PET-OMat-S (machine-learned potential) run on Cr1 P2 W1 in P3m1, no. 156 finished: elastic constant C44 = 197.8 GPa, highest zone-centre vibration of the computed cell = 453.4 cm⁻¹, Poisson's ratio (Hill average) = 0.233, longitudinal speed of sound in a polycrystal = 6.373 km/s, transverse speed of sound in a polycrystal = 3.760 km/s, elastic Debye temperature = 520.3 K
DFT-LDA run on Hf1 N4 Sc3 in Pm-3m, no. 221, C_N (next to 2 Hf and 4 Sc), 1 in 16 finished: density of states within about 0.4 eV of the Fermi level = 0.135 states/eV per atom
GGA-PBEsol run on W2MoSi6 in C222, neutral Mo vacancy, 36-atom cell, from the pure elements (remark: doubtful: it includes the strain energy of another functional's geometry) finished: formation energy = 2.90 eV
r²SCAN run on ordered Hf0.5Zr0.5O2 in Cmmm, no. 65 finished: lattice constant a = 6.842 Å, lattice constant b = 6.858 Å, lattice constant c = 3.233 Å, density = 7.307 g/cm³, mean distance to the nearest neighbour = 2.085 Å, shortest distance between two atoms = 2.077 Å
r²SCAN run on C1 Ge3 Si2 in P3m1, no. 156, Bi_Ge (next to 3 Ge and 1 Si), 1 in 12 finished: density of states within about 0.4 eV of the Fermi level = 0.145 states/eV per atom
DFT-LDA run on PdNiSi2 in Pmn21, (010) surface, 16.1 Å film finished: work function = 5.02 eV
GGA-PBEsol run on TeSe5 in P1, Bi substituting for Se (site 3 of 5), 1 in 25 (remark: doubtful: the cells may differ in a second way, such as a distortion that only some of them made, so their differences needn't come from the stated change) finished: mean distance from the doped site to its 2 nearest neighbours = 2.861 Å
rev-vdW-DF2 run on S1 Te1 W1 in P-3m1, no. 164 finished: volume = 21.6 Å³ per atom
r2SCAN+rVV10 run on Co1 Ni1 Si2 (110) surface in Pmm2, no. 25, 4.3 Å film (remark: doubtful: it includes the strain energy of another functional's geometry) finished: surface energy = 1.65 J/m²
r²SCAN run on ordered Hf0.5Zr0.5Si, (100)-oriented film, about 11 Å thick (on the ordered crystal's own axes), with Nb for the outermost Zr finished: density of states within about 0.2 eV of the Fermi level = 0.457 states/eV per atom
HSE run on WMoS2Te2 in P3m1 finished: theoretical widest gap near the Fermi level = 0.940 eV, theoretical gap between filled and empty levels = 0.940 eV
GGA-PBE run on full-Heusler FeCo2Ge (remark: doubtful) finished: density of states within about 0.2 eV of the Fermi level = 0.611 states/eV per atom, spin polarisation near the Fermi level = -38.48 %
GGA-PBEsol run on Au2 P2 Si1 in Cmcm, no. 63 finished: theoretical band gap = 0.00 eV
PBE+D3(BJ) run on niobium diselenide in P63/mmc, no. 194, 2D form, 4 layers finished: mean distance to the nearest neighbour = 2.591 Å, height between the outermost atoms = 21.73 Å, mean spacing of the layers = 6.115 Å
GGA-PBEsol run on CuAu-I ordered In0.5Ga0.5As in P-4m2, no. 115 finished: volume = 25.4 Å³ per atom
PBE+D3(BJ) run on ordered Cs0.25K0.5Na0.25 in P4/mmm, no. 123 finished: volume = 68.8 Å³ per atom
optB88-vdW run on Ge1 Si1 W1 in Cm, no. 8, Bi_Si (next to 5 Ge and 5 W), 1 in 12 (remark: doubtful: it includes the strain energy of another functional's geometry) finished: substitution energy = 3.56 eV
PBEsol+D3(BJ) run on zinc silicon nitride (11-20) surface in R3m, no. 160, 9.3 Å film finished: electron affinity = 4.24 eV
r2SCAN+D3(BJ) run on C1 In2 Te1 in Cm, no. 8 finished: theoretical band gap = 0.00 eV
r²SCAN run on Ge1 Mo1 Si1 (001) surface in Cmcm, no. 63, 7.0 Å film (remark: doubtful: it includes the strain energy of another functional's geometry) finished: surface energy = 1.98 J/m²
GGA-PBE run on inverse spinel magnesium orthostannate in Imma, no. 74 finished: lattice constant a = 6.115 Å, lattice constant b = 6.290 Å, lattice constant c = 8.689 Å
RPBE run on Z-phase NbCrN (100) surface, 6.0 Å film (remark: doubtful: it includes the strain energy of another functional's geometry) finished: surface energy = 2.92 J/m²
r²SCAN run on iron(II) tantalate (100) surface in P42/mnm, no. 136, 9.6 Å film finished: net magnetic moment = 0.44 μB per atom
GGA-PBEsol run on ordered Sr0.5Ca0.5CuSb in P-3m1, no. 164 (remark: doubtful) finished: density of states within about 0.2 eV of the Fermi level = 0.064 states/eV per atom